First-principles data

1. 4H-SiC (space group P6_3mc), pair made of interstitial H and a Si antisite on the C site, quasi-cubic (k) C site, total magnetic moment 1 μB for q = 0 and 0 μB for q = -1, metastable configuration for q = 0: HSE (remark: one charge is never the lowest (negative U)) mass-weighted lattice relaxation ΔQ between the 0 and -1 charge states 0.80 amu^½ Å, largest atomic displacement between the 0 and -1 charge states 0.09 Å
2. Si2N2O, silicon recoil atom, sinoite structure, c < b < a, PKA bonded to 3 N and 1 O, 200-atom cell, 0 K, launched about 3° off one of its bond axes, towards that neighbour, 3° from the nearest bond direction, 97° from c, impact parameter 0.1 Å to the O atom 1.6 Å ahead, single trajectory at E_PKA = 32.6 eV: r²SCAN (remark: not checked against measurements) max. PE over trajectory frames (perfect lattice taken as zero) 25.22 eV
3. p(2×1)-O/W(110) (0.5 ML, threefold hollow), surface W atom (bonded to O, H and 10 W; 1.2 Å below the adsorbate-free surface's top heavy atom) beside the adsorbed product of the step MeOH → OMe* + H* (MeOH dissociates at a bond to H), 0.88 nm⁻² coverage: r²SCAN+rVV10 (remark: the product may have lower forms) W–O bond length 2.05 Å, W–H bond length 2.08 Å, min. W-W bond distance 2.64 Å, upper end of the W–W bond-length range 3.20 Å
4. the reaction CH3OH* → CH3O* + H* on Ir(111) precovered with 1.9 (EtCp) per nm², 1.61 nm² cell: RPBE//rev-vdW-DF2 (remark: the reactant is unbound in this method, so this means little) forward barrier E_a,fwd, referenced to the adsorbed reactant 1.00 eV
5. monoclinic HfO2, Ag substituting for Hf, charge +2, spin 1/2, about C1 symmetry, nucleus: Ag with 6 O at 1.95 to 2.10 Å, part of the defect, 2.84 Å from the atom with the most spin: DD-PBE0 on HSE06 geometries (remark: transition-metal guests' couplings missed their lab check) a_iso(¹⁰⁷Ag) 3.44 MHz, anisotropic ¹⁰⁷Ag hyperfine constant b (A_∥ = a + 2b) 0.21 MHz
6. surface reaction Rh(CH2CHCH2)(CO)2_ads → Rh(CO)2_ads + CH2CHCH2_ads on Rh(211) with an O precoverage of 7.5 × 10¹⁴ atoms/cm², 1.07 nm² surface supercell: optB88-vdW//rev-vdW-DF2 (remark: the same calculation in rev-vdW-DF2 missed its lab check on clean surfaces' barriers; the layer rearranges into a higher form than its reference, and a lower one may exist; it binds differently on the clean surface; the clean surface's value is doubtful) transition-state destabilisation relative to the clean surface, both energies referenced to the gas (positive = less stable) 2.04 eV
7. V_Ga near the Al2SiO5/GaN(0001) interface, 1.5 Å into the GaN from interface 2 (N-face (000-1) GaN against Al2SiO5), site bonded to 4 N: HSE (remark: one site in one model; a metastable level; the defect moves or rebonds away from this site; this method missed its lab check; includes rebonding) vertical CTL from q = +1 to q = 0 with respect to the GaN VBM 3.52 eV, E(q = 0, geometry of q = +1) − E(q = 0, relaxed geometry) 1.23 eV, vertical CTL from q = 0 to q = +1 with respect to the GaN VBM 0.21 eV, E(q = +1, geometry of q = 0) − E(q = +1, relaxed geometry) 2.08 eV, 1D configuration coordinate offset ΔQ, charge states +1/0 15.5 amu^½ Å
8. NiAl (space group Pm-3m), vacancy-assisted Cr migration, substitutional on the Ni site, paired with a Ni vacancy, chemical potentials limited by the elemental phases or spontaneous vacancy formation, competing compounds neglected: r²SCAN (remark: this method missed its lab check; an upper bound; diffusion in real samples may be far faster) Ni-rich activation energy for diffusion via equilibrium vacancies 3.85 eV, Al-rich activation energy for diffusion via equilibrium vacancies 2.79 eV
9. α-quartz SiO2(10-10) with 7.6 vicinal silanols per nm², etch step (*O)2SiF2 + HF(g) → (*O)SiF3 + *OH (HF breaking the Si-O back bond, with a neighbouring group of the surface as the proton's relay; once the site has reacted with 1 HF), 1.31 nm² cell: HSE06-D3(BJ)//r²SCAN+rVV10 (remark: not checked against measurements) E_ads = E(surface + reactant) − E(surface) − E(reactant) -0.70 eV, reaction energy ΔE_r (product relative to isolated reactants) -0.37 eV, ΔE_rxn (separated reactants → product, best site found) -0.48 eV
10. CoFe (space group Pm-3m), stretched along [111], otherwise unconstrained: GGA-PBEsol (remark: past the first instability in PBEsol) bond distance r_Co–Fe (bond with the largest elongation, ε_tensile = 35%) 3.276 Å
11. a free-standing (111) film of 6 cation layers cut from polar orthorhombic (Pca21) ZrO2, polar axis c, with 1 × (OH⁻ added on the positive face and H⁺ added on the negative face), doped with 1 Si for Zr per 46 Å² cell, dopants in the outermost cation layer at the polarization's positive face: PBEsol on r²SCAN+rVV10 geometries (remark: the same calculation in r2SCAN+rVV10 missed its lab check) segregation energy, E(Si at this site) − E(Si at slab center) -1.420 eV per Si
12. WS2 (2H, freestanding monolayer, 2% biaxial tension) with P in place of one S atom: HSE (remark: such sites, shapes and spins missed their lab check) μ_spin, net, at charge +1 0.0 μ_B, separation between the P atom and its closest neighbour, W, for q = +1 2.40 Å, net Bader charge of P in the +1 charge state -0.52 e, μ_spin, net, at charge 0 1 μ_B, separation between the P atom and its closest neighbour, W, for q = 0 2.40 Å, net Bader charge of P in the 0 charge state -0.53 e
13. a shorted capacitor of wurtzite Al0.67Sc0.33N (0001) between Nb(111) electrodes, 8 cation planes thick, ordered alloy with zigzag chains of the rarer cation, bcc Nb strained to fit the film, abrupt single-domain model, at the interface that the polarization points toward: r²SCAN+rVV10 (remark: not checked against measurements; the electrode is strained by up to 5.3%) interlayer spacing between the last cation layer of the film and the first electrode layer 2.12 Å, intralayer buckling of the electrode's 1st layer 0.03 Å, areal charge density σ of the nearer electrode half from Bader analysis -1.19 e/nm², average Bader charge per N atom in the film's outermost N layer -2.23 e, maximum protrusion of film nitrogen beyond the film's outermost cations -0.06 Å
14. adsorbate-free Cu (111) facet, Sb atom (bonded to 3 Cu of the surface) of reacted SbI3 (split into Sb (on Cu) and 3 × I (on Cu)), 1.14 nm⁻² coverage: RPBE ΔSCF on r²SCAN+rVV10 geometries (remark: its lab check passed, but had no case like this; its calibration, in a metal, may not carry over; other products may be lower) binding energy of the Sb 3d5/2 photoemission line (zero at the Fermi level, calibrated using one measured line) 527.10 eV
15. fluorinated α-Al2O3(0001), with 15.3 bridging F per nm², band of the symmetric Al-F stretch of F bonded to two Al (mixed with the skeletal bend at Al bonded to three F and three O; one mode per cell), 1.4 nm² supercell: r²SCAN+rVV10 (remark: such values missed their lab check in r2SCAN+rVV10; less sure, as it couples to atoms that were held) band position (harmonic approximation) 744 cm-1
16. amorphous In-Ga-Zn oxide (In:Ga:Zn = 1:1:2), O atom (bonded to 1 In and 2 Zn; 3.25 Å from the defect) at an O vacancy (charge 0; the missing O was bonded to 1 In, 1 Ga and 2 Zn; nearest metals Zn at 1.8 Å, In at 1.9 Å, Zn at 1.9 Å, Ga at 2.5 Å and Zn at 3.4 Å): r²SCAN (remark: such values missed their lab check; a learned potential made the glass) ¹⁷O NMR quadrupolar coupling parameter C_Q 4.42 MHz, quadrupolar asymmetry 0.59